Simulation summary

Crystal	Symmetry	Theory	Result
CrMn2Fe4	P1	r²SCAN	average QTAIM charge of Cr 0.37 e; average QTAIM charge of Mn 0.14 e; average QTAIM charge of Fe -0.16 e
orthorhombic francium lanthanum manganese telluride FrLaMnTe₃	Cmcm, No. 63	r2SCAN+rVV10	average QTAIM charge of Fr 0.79 e; average QTAIM charge of La 1.74 e; average QTAIM charge of Mn 0.90 e; average QTAIM charge of Te -1.14 e
Sr2Ir4SnSb3	P-4m2	r²SCAN	average QTAIM charge of Sr 1.42 e; average QTAIM charge of Ir -1.11 e; average QTAIM charge of Sn 0.62 e; average QTAIM charge of Sb 0.33 e
orthorhombic yttrium scandium telluride YSc₂Te	Cmcm, No. 63	r2SCAN+rVV10	average QTAIM charge of Y 1.06 e; average QTAIM charge of Sc 0.50 e; average QTAIM charge of Te -2.05 e
tetragonal intermetallic V₄WCr₅	P4/mmm, No. 123	r²SCAN	average QTAIM charge of V 0.48 e; average QTAIM charge of W -0.41 e; average QTAIM charge of Cr -0.30 e
Sc5Cl8	C2/m	r2SCAN+rVV10	average QTAIM charge of Cl -0.77 e
triclinic C₇H₁₄F₃O₃STe₂	P-1, No. 2	r2SCAN+rVV10	average QTAIM charge of C 0.18 e; average QTAIM charge of H 0.03 e; average QTAIM charge of O -1.40 e; average QTAIM charge of Te 0.52 e; average QTAIM charge of S 3.50 e; average QTAIM charge of F -0.68 e
PbGdAgTe3	P21/m	r2SCAN+rVV10	average QTAIM charge of Ag 0.04 e; average QTAIM charge of Pb 0.88 e; average QTAIM charge of Gd 1.72 e; average QTAIM charge of Te -0.88 e